Computed values

DFT (r2SCAN) run on Ba3MgNb2O9 (P-3m1), at 300 K finished: frequency at which the normalised accumulated lattice thermal conductivity reaches 50% = 62 cm⁻¹, frequency at which the normalised accumulated lattice thermal conductivity reaches 90% = 264 cm⁻¹